Computed values

a-InGaZnO4 model prepared by cooling at 270 K/ps, Zn atom (bonded to 4 O; 2.48 Å from the defect) at interstitial H (charge -1; as a hydroxyl; nearest metals Zn at 2.4 Å, Zn at 2.5 Å, In at 2.7 Å, In at 2.8 Å and Ga at 3.2 Å) | LAK on r²SCAN geometries (remark: such values missed their lab check; a learned potential made the glass; metals trap two of the electrons, and in HSE06 such forms are almost never as stable as charge +1) | C_Q (e²qQ/h) of ⁶⁷Zn -29.9 MHz